indium-doped ZrO2 in the polar Pca2_1 phase, In on 6.25% of cation sites with compensating V_O on 1.56% of O sites, clamped to the polar phase's (111) plane at -2% biaxial strain, in its own lowest orientation, one quasi-random Zr30In2O63 cell; r2SCAN+rVV10; mean Bader charge of In 2.01 e; mean Bader charge of Zr 2.68 e; mean Bader charge of O -1.34 e